Simulation summary

compound, case, method, remark, 0 K thermochemical threshold energy [eV]
gas-phase dissociative ionization e⁻ + IrCp(thf) → IrCp⁺ + THF + 2 e⁻, thf: tetrahydrofuran, PBE0-D3(BJ)//ωB97X-D3(BJ), not checked against measurements; a ground state's spin is unsure, 7.62
the gas-phase dissociative ionization e⁻ + Te(vinyl)Cl → TeCl + C2H3⁺ + 2 e⁻, -, B2GP-PLYP-D3(BJ)//ωB97X-D3(BJ), not checked against measurements, 11.19
gas-phase ion-pair dissociation e⁻ + CF3Br → CF2Br⁺ + F⁻ + e⁻, -, r²SCAN-D4//ωB97X-D3(BJ), not checked against measurements, 10.20
gas-phase ion-pair formation e⁻ + SiMe2(SH) → SiMe2⁺ + SH⁻ + e⁻, -, ωB97M-V//ωB97X-D3(BJ), not checked against measurements, 8.22
gas-phase dissociative ionization e⁻ + RhCp(C2H4)2 → RhCp(C2H4) + C2H4⁺ + 2 e⁻, -, PBE0-D3(BJ)//ωB97X-D3(BJ), not checked against measurements, 11.94
gas-phase negative ion formation via e⁻ + COCl2 → CCl2 + O⁻, -, CCSD(T)//ωB97X-D3(BJ), not checked against measurements, 5.70
the gas-phase dissociative ionization e⁻ + W(iPr)Cl5 → WCl5 + iPr⁺ + 2 e⁻, -, B2GP-PLYP-D3(BJ)//ωB97X-D3(BJ), not checked against measurements, 8.36
gas-phase dissociative ionization e⁻ + La(OMe)2 → La(OMe) + OCH3⁺ (rearranged) + 2 e⁻, -, PBE0-D3(BJ)//ωB97X-D3(BJ), not checked against measurements, 11.90